Computed values

DFT-HSE06 gives PbCd4Te5 [Imm2] a theoretical bandgap of 1.8 eV.
DFT-PBEsol predicts that Br3 Cl2 Ge1 I1 Rb2 [P1] has an enthalpy of formation of -1.3 eV atom⁻¹.
DFT (LDA) gives Cr2 Hf1 V5 [I4/mmm] a DOS within ~0.2 eV of E_F of 1.531 states/eV per atom.
DFT-r2SCAN gives Ba1 Ni1 O2 [P3121] (parallel spin alignment) a largest local spin magnetic moment μ_spin of 1.459 Bohr magnetons.
DFT-PBEsol predicts that C2 N2 Ti1 V3 [P-6m2] has an enthalpy of formation of -0.8 eV atom⁻¹.
r2SCAN+D3(BJ) gives C2H6Br5SeTa [Cmc21] (remark: without LO-TO splitting) a highest-frequency Γ mode without LO–TO splitting of 3183 cm^-1.
HSE06+D3(BJ) gives C8H20AsLiO4 [C2/c] (at 9 GPa) a largest local spin magnetic moment μ_spin of 0.770 Bohr magnetons.
r2SCAN+D3(BJ) predicts that C1 F1 N1 [P4/nmm] (remark: doubtful) has a directionally averaged hole effective mass (harmonic mean) of 2.606 m₀.
rev-vdW-DF2 predicts that WMoS4 [Cmm2] has an average volume per atom of 18 Å^3/atom.
DFT (LDA) gives FeCo3 [P4/mmm] (remark: not the ground state; doubtful) an average volume per atom of 10 Å^3/atom.
SevenNet-l3i5 (machine-learned potential) gives As3 Be2 Bi1 Si2 [C2] a G_Hill of 27.37 GPa, a modulus of elasticity (Hill average) of 71.38 GPa, a ν (Hill average) of 0.304, a v_L (polycrystal) of 4.435 km/s, a S-wave velocity of the polycrystalline material of 2.354 km/s and a Θ_D (elastic) of 282.4 K.
rVV10 gives C16H12O2Se9 [P-1] a directionally averaged hole effective mass (harmonic mean) of 1.806 m₀, a G_Hill of 4.52 GPa, a modulus of elasticity (Hill average) of 12.12 GPa and a ν (Hill average) of 0.341.
DFT-r2SCAN gives K2 Nb1 O6 Ta1 [Cm] a lattice parameter a of 5.675 Å, a lattice parameter b of 5.665 Å, a lattice parameter c of 7.995 Å, a D_calc of 5.789 g/cm3, an average distance from each atom to its closest neighbor of 2.090 Å and a β angle of the conventional unit cell of 90.08 degrees.
DFT-HSE06 predicts that Au1 Cu1 Ni1 Sn2 [P3m1] (cell parameters taken from CuAuAgSn2) has a theoretical bandgap of 0.0 eV.
DFT-r2SCAN gives Cu1 Li1 Se1 [P63/mmc] an enthalpy of formation of -0.7 eV atom⁻¹.
HSEsol gives C8H9NSe [P-1] (+1.5% biaxial strain parallel to (001)) a theoretical direct band gap of 2.858 eV.
HSE06+D3 gives C14H4S12 [P21] a theoretical bandgap of 2.2 eV.
DFT-r2SCAN predicts that Cu5 Ti1 [F-43m] has an enthalpy of formation of 0.0 eV atom⁻¹.
PET-MAD-S 1.6 (machine-learned potential) gives Al1 Fe1 Ga1 Ta6 [P-6] (+1% uniaxial strain parallel to [0001]) an energy relative to the unstrained structure of 0.471 meV per atom and a tension-positive uniaxial stress of 1.090 GPa.
DFT-r2SCAN gives Ag1 Bi1 Cu1 F8 [Cm] (-2.25% uniaxial strain parallel to [100]) a total magnetic moment per atom of 0.1 Bohr magnetons per atom.
PET-MAD-S 1.6 (machine-learned potential) gives Sn6S2PoTe3 [C2/m] an average volume per atom of 31 Å^3/atom.
DFT-HSE06 predicts that Hf1 In2 Pd12 Zr1 [I4/mmm] has an average volume per atom of 16 Å^3/atom.
DFT (LDA) predicts that Au1 Mg3 Rh4 [I41/amd] (at 7.5 gigapascals) has a DOS within ~0.4 eV of E_F of 0.823 states/eV per atom.
DFT-r2SCAN gives Rb2CoF4 [I4/mmm] (spins ferromagnetic) (remark: doubtful: it includes the strain energy of another functional's geometry) an enthalpy of formation of -2.7 eV atom⁻¹.